First-principles data

Task: estimate the HSE06 ΔSCF on r2SCAN+rVV10 geometries result for a surface F atom (bonded to 2 Al; 0.3 Å below the adsorbate-free surface's top heavy atom; one of 2 alike) beside reacted CF2 (split into C (on Al and N) and 2 × F (on Al)) on partially F-terminated AlN(0001) (three F to every four top Al atoms) (at a coverage of 1.00/nm²) (remark: its lab check passed, but had no case like this; the slab has an unscreened polarization field; the slab's own field lowers the top's lines by roughly 0.55 eV against the substrate's; other products may be lower).
Answer: core-level F 1s binding energy (from the vacuum level of the adsorbate-free surface, calibrated to one measured line) 692.75 eV

Task: estimate the r2SCAN ΔSCF on r2SCAN+rVV10 geometries result for an F atom (bonded to Si of the surface; F-surface Si 1.61 Å; one of 2 alike) of reacted ClF3 (split into Cl (on Si) and 3 × F (on Si)) on Si0.5Ge0.5(100) with OH and H coadsorbed at the Si and Ge sites, respectively, of every dimer, on alternate sides of the row (at a coverage of 0.82/nm²) (remark: one random arrangement of the alloy; other products may be lower).
Answer: core-level F 1s binding energy (from the vacuum level of the adsorbate-free surface, calibrated to one measured line) 689.47 eV

Task: estimate the HSE06 ΔSCF on r2SCAN+rVV10 geometries result for an F atom (bonded to Ta; one of 3 alike) of intact adsorbed TaF5 on amorphous HfO2 with 6.7 OH groups/nm² (at a coverage of 0.84/nm²) (remark: its lab check passed, but had no case like this; one small patch, and a learned potential made the glass).
Answer: core-level F 1s binding energy (from the vacuum level of the adsorbate-free surface, calibrated to one measured line) 689.70 eV

Task: estimate the HSE06 ΔSCF on r2SCAN+rVV10 geometries result for an F atom (bonded to 2 In of the surface; F-surface In 2.21 to 2.30 Å) of reacted NF3 (split into NO (with O from the slab, on O) and 3 × F (on In)) on bare (111) slab of bixbyite-phase In2O3 (at a coverage of 0.56/nm²) (remark: its lab check passed, but had no case like this; other products may be lower).
Answer: core-level F 1s binding energy (from the vacuum level of the adsorbate-free surface, calibrated to one measured line) 689.56 eV